Simulation summary

r2SCAN meta-GGA gives TaNb₄Au (P2/m) a DOS(E_F) (with SOC) of 0.98 per eV per atom.
r2SCAN meta-GGA predicts that V₂W₄Al₃C₃ (C2/c) has a DOS(E_F) (with SOC) of 0.59 per eV per atom and a cohesive energy E_c including the spin-orbit interaction of 6.30 eV/atom.
r2SCAN meta-GGA predicts that Mg₂Zr₃NiIr₂Al (Amm2) has a DOS(E_F) (with SOC) of 0.66 per eV per atom and a cohesive energy E_c including the spin-orbit interaction of 5.21 eV/atom.
r2SCAN meta-GGA gives Heusler Ru₂TaGa a DOS(E_F) (with SOC) of 0.017 per eV per atom.
r2SCAN meta-GGA predicts that Hf₂Be₂Tl (Cmmm) has a DOS(E_F) (with SOC) of 0.42 per eV per atom.
r2SCAN meta-GGA gives 6H-perovskite Ba₃LuIr₂O₉ a DOS(E_F) (with SOC) of 0.38 per eV per atom.
r2SCAN meta-GGA predicts that La₅Au₂In (I4/mcm) has a DOS(E_F) (with SOC) of 0.96 per eV per atom.
r2SCAN meta-GGA gives Heusler Ru₂HfSn a DOS(E_F) (with SOC) of 0.03 per eV per atom.
r2SCAN meta-GGA predicts that CaPd6Sb (P4/mmm) has a DOS(E_F) (with SOC) of 0.41 per eV per atom.
r2SCAN meta-GGA predicts that Y₅BiP₆ (C2/m) has a DOS(E_F) (with SOC) of 0.003 per eV per atom.
r2SCAN meta-GGA predicts that Sc3Ni2Ir (P-3m1) has a DOS(E_F) (with SOC) of 0.58 per eV per atom and a cohesive energy E_c including the spin-orbit interaction of 5.29 eV/atom.
r2SCAN meta-GGA predicts that YPd₇Bi₂ (I4/mmm) has a DOS(E_F) (with SOC) of 0.30 per eV per atom.
r2SCAN meta-GGA predicts that Sc2CoCuSn2 (P3m1) has a DOS(E_F) (with SOC) of 0.46 per eV per atom.
r2SCAN meta-GGA gives Zr₅Sn₂Ge₂ (Cmce) a DOS(E_F) (with SOC) of 0.63 per eV per atom.
r2SCAN+rVV10 gives La₄CBi₂ (I4/mmm) a DOS(E_F) (with SOC) of 0.78 per eV per atom.
r2SCAN meta-GGA predicts that Pt₃AlB (R3̄c) has a DOS(E_F) (with SOC) of 0.15 per eV per atom and a cohesive energy E_c including the spin-orbit interaction of 5.63 eV/atom.
r2SCAN+rVV10 gives FrRbTe4 (P4/mmm) a DOS(E_F) (with SOC) of 0.27 per eV per atom.
r2SCAN meta-GGA gives Ba5Sn2As (I4/mcm) a DOS(E_F) (with SOC) of 0.04 per eV per atom.
r2SCAN meta-GGA gives Rh₂IrO₆ (Pnnm) a DOS(E_F) (with SOC) of 0.51 per eV per atom and a cohesive energy E_c including the spin-orbit interaction of 4.67 eV/atom.
r2SCAN+rVV10 gives Ag₂IrF₈ (C2/m) a DOS(E_F) (with SOC) of 0.54 per eV per atom.
r2SCAN meta-GGA predicts that Zr₃Ir₂AuAl₃ (P6̄2m) has a DOS(E_F) (with SOC) of 0.28 per eV per atom.
r2SCAN+rVV10 gives BaLa₄Te₅ (C2/m) a DOS(E_F) (with SOC) of 0.60 per eV per atom.
r2SCAN meta-GGA gives Sc3Ir (Pnma) a DOS(E_F) (with SOC) of 0.49 per eV per atom and a cohesive energy E_c including the spin-orbit interaction of 5.27 eV/atom.
r2SCAN+rVV10 predicts that Ba₃Ce₂ThBi₆ (C2/m) has a DOS(E_F) (with SOC) of 0.48 per eV per atom.